dried a-SiO2 with strained, exposed Si atoms and 1.4 free OH groups per nm², C atom (bonded to 2 H, C and Si) of intact adsorbed Si(nPr)(OMe)3, surface coverage 0.69 nm⁻²; r2SCAN ΔSCF on r2SCAN+rVV10 geometries (remark: its lab check passed, but had no case like this; one small patch, and a learned potential made the glass; the surface is metastable, as it has a lower form); core-level C 1s binding energy (from the vacuum level of the adsorbate-free surface, calibrated to one measured line): 290.70 eV